* beta-carborundum, Zr_C defect, charge state +2, off-site Zr (interstitial–vacancy-like), free-carrier scattering neglected, defect concentration 1×10²⁰ cm⁻³: PBEsol (partly with r2SCAN force constants) + T-matrix and Boltzmann transport (remark: the same calculation in r2SCAN missed its lab check on dopants that give free carriers; the defect's scattering is probably a little low; may not be converged in the phonon mesh; from a small supercell, whose images affect the defect strongly) lattice thermal conductivity κL at 300 K including only the force-constant perturbation of the defect 174 W/mK